{"formula": "AlB2-type B2Nb", "case": "+1.5% shear, axes [11-20] and [0001]", "xc": "optPBE-vdW", "density of states N(E) averaged over approximately E_F ± 0.2 eV [states/eV per atom]": 0.370, "average Fermi velocity [10⁵ m/s]": 7.792, "E_strain [meV atom⁻¹]": 1.439, "shear stress τ [GPa]": 3.223}
{"formula": "Mn4RhTa5", "sg": "P4/mmm, No. 123", "xc": "GGA-PBEsol", "remark": "doubtful: two programs disagree under PBEsol", "density of states N(E) averaged over approximately E_F ± 0.2 eV [states/eV per atom]": 0.653}